First-principles data

Within GGA-PBEsol, In3As2 (R-3m) is found to have a volume of 23.8 Å³/atom.
WTa<sub>2</sub>S<sub>5</sub>Te (P3m1) was studied in r2SCAN+D3(BJ), where its density of states within about 0.2 eV of the Fermi level equals 0.686 states/eV per atom.
LaCoP (I4<sub>1</sub>md) (+0.8% equibiaxial strain in (001)) was studied in r2SCAN meta-GGA, where its lattice constant a equals 4.108 Å, its lattice constant c equals 13.49 Å, its density equals 6.677 g/cm³, its mean distance to the nearest neighbour equals 2.515 Å, its shortest distance from Co to its first shell of neighbours equals 2.293 Å and its longest distance from Co to its first shell of neighbours equals 2.320 Å.
TiIrHgAl (F-43m) was studied in PET-OMat-S (machine-learned potential), where its lowest optical phonon at the zone centre (negative if imaginary) equals 61.51 cm⁻¹.
GaAl<sub>3</sub>P<sub>3</sub>N (Pmm2) was studied in GGA-PBEsol, where its hole mass (harmonic mean over directions) equals 0.317 m_e, its shear modulus (Hill average) equals 54.13 GPa, its Young's modulus (Hill average) equals 138.0 GPa, its Poisson's ratio (Hill average) equals 0.275 and its Vickers hardness (empirical estimate) equals 8.174 GPa.
CaMgZn<sub>2</sub>Al<sub>2</sub> (P-3m1) was studied in GGA-PBEsol, where its density of states within about 0.2 eV of the Fermi level equals 0.387 states/eV per atom, its shear modulus (Hill average) equals 26.46 GPa, its Young's modulus (Hill average) equals 68.39 GPa, its elastic constant C11 equals 123.8 GPa, its elastic constant C12 equals 48.59 GPa and its elastic constant C13 equals 24.02 GPa.
NbTaSi<sub>2</sub>C<sub>4</sub> (P3m1) (uniaxially strained by -2.4% along [11-20], zero transverse strain) was studied in HSE06 hybrid DFT, where its density of states within about 0.2 eV of the Fermi level equals 0.276 states/eV per atom, its energy relative to the unstrained cell equals 9.107 meV/atom and its uniaxial stress, positive in tension equals -10.32 GPa.
Within GGA-PBEsol, Pt<sub>3</sub>Cu (I4/mmm) is found to have a volume of 14.2 Å³/atom.
LaNiZnGe<sub>2</sub> (I-4m2) was studied in AM05, where its formation energy equals -0.65 eV/atom.
Within HSE06 hybrid DFT, SrAuCuSi2 (I-4m2) is found to have a calculated band gap of 0.00 eV.
YAuSe<sub>2</sub> (C2/m) was studied in GGA-PBEsol, where its bulk modulus equals 50 GPa.
Within optB88-vdW, delafossite PtCoO<sub>2</sub> ([1-100], [11-20] shear strain component = +1.5%) is found to have a density of states within about 0.2 eV of the Fermi level of 0.220 states/eV per atom, a mean Fermi velocity of 5.189 10⁵ m/s, an energy relative to the unstrained cell of 0.686 meV/atom and a shear stress of 1.437 GPa.
CsLiCdO2 (C2/m) was studied in GGA-PBEsol, where its volume equals 16.6 Å³/atom.
AlGeP (P3m1) (with the lattice vectors of AlSiP) was studied in HSE06 hybrid DFT, where its calculated smallest direct gap equals 2.010 eV.
Within GGA-PBEsol, Na<sub>2</sub>BaSnO<sub>4</sub> (I-42m) is found to have an elastic constant C33 of 58.37 GPa, an elastic constant C44 of 24.09 GPa, a highest zone-centre vibration of the computed cell of 617.1 cm⁻¹, a Poisson's ratio (Hill average) of 0.355, a longitudinal speed of sound in a polycrystal of 4.269 km/s and a transverse speed of sound in a polycrystal of 2.024 km/s.
Within HSE06 hybrid DFT, KYIn<sub>2</sub>Br<sub>6</sub> (R3) is found to have a calculated band gap of 4.22 eV.
Within CAM-B3LYP, HfZrS4 (P2/m) (-3% uniaxial strain along [010]) is found to have a calculated smallest direct gap of 4.176 eV.
Within vdW-DF3-opt2, Ir4GeSi (P4mm) is found to have a density of states within about 0.2 eV of the Fermi level of 1.069 states/eV per atom.
Within PBEsol+D3(BJ), CdZn<sub>2</sub>SSe<sub>2</sub> (I-4m2) is found to have a calculated band gap of 1.12 eV.
WRu<sub>3</sub>Co<sub>2</sub> (P-6m2) was studied in GGA-PBEsol, where its elastic constant C13 equals 178.5 GPa, its elastic constant C33 equals 547.0 GPa, its elastic constant C44 equals 127.9 GPa, its largest spin moment on one atom equals 1.072 μB, its Poisson's ratio (Hill average) equals 0.297 and its longitudinal speed of sound in a polycrystal equals 6.070 km/s.
CsNa<sub>2</sub>ScCl<sub>6</sub> (R3) was studied in HISS, where its calculated smallest direct gap equals 6.546 eV, its shear modulus (Hill average) equals 6.54 GPa, its Young's modulus (Hill average) equals 17.18 GPa, its elastic constant C11 equals 24.48 GPa, its elastic constant C12 equals 11.13 GPa and its elastic constant C13 equals 9.67 GPa.
Within r2SCAN meta-GGA, TaNi<sub>6</sub>Cd (P4/mmm) (with the lattice vectors of TaNi<sub>6</sub>In) is found to have a lowest optical phonon at the zone centre (negative if imaginary) of 109.5 cm⁻¹.
GaAlAsSb (P3m1) was studied in HISS, where its volume equals 25.5 Å³/atom.
NiAuAgIn (I-4m2) was studied in MACE-MPA-0 (machine-learned potential), where its elastic constant C44 equals 40.45 GPa, its Poisson's ratio (Hill average) equals 0.391, its longitudinal speed of sound in a polycrystal equals 3.438 km/s, its transverse speed of sound in a polycrystal equals 1.455 km/s and its elastic Debye temperature equals 191.1 K.
Within r2SCAN meta-GGA, LuInS<sub>2</sub> (R3m) is found to have a formation energy of -1.59 eV/atom.
Within r2SCAN meta-GGA, PtNi<sub>3</sub>Al<sub>4</sub> (Im-3m) is found to have a density of states within about 0.2 eV of the Fermi level of 0.386 states/eV per atom.
TiMo<sub>2</sub>Pt (F-43m) was studied in DFT-LDA, where its density of states within about 0.2 eV of the Fermi level equals 1.407 states/eV per atom and its mean Fermi velocity equals 2.455 10⁵ m/s.
Within r2SCAN meta-GGA, AgGaGeSe4 (I-4) is found to have a volume of 25.5 Å³/atom.
CoAu2CuSn2 (Immm) (+0.75% uniaxial strain along [100]) was studied in PET-OMat-S (machine-learned potential) (remark: not the ground state), where its energy relative to the unstrained cell equals 0.193 meV/atom and its uniaxial stress, positive in tension equals 0.451 GPa.
Within HSE06 hybrid DFT, RbCeS<sub>2</sub> (R-3m) is found to have a net magnetic moment of 0.25 μB/atom.
Within SevenNet-l3i5 (machine-learned potential), CaMn<sub>2</sub>P<sub>2</sub> (P-3m1) (-1.5% axial strain in the [0001] direction) (remark: without LO-TO splitting) is found to have a highest zone-center phonon frequency of 355 cm-1.
Cs<sub>2</sub>SrF<sub>4</sub> (I4/mmm) (+0.5% equibiaxial strain in (001)) was studied in HSE06 hybrid DFT, where its volume equals 24.5 Å³/atom.